Calculated properties

MnPt [P4/mmm], at 300 K
functional: DFT (r2SCAN)
ω at 50% κph accumulation: 72 cm^-1
ω at 90% κph accumulation: 139 cm^-1

CuNiO2 [#12], at 300 K
functional: r2SCAN+U
ω at 50% κph accumulation: 84 cm^-1
ω at 90% κph accumulation: 213 cm^-1